LaFe3 in R-3m / DFT-r2SCAN / bulk modulus K: 82 GPa
Ca2Pt2In in Immm / DFT-r2SCAN / bulk modulus K: 83 GPa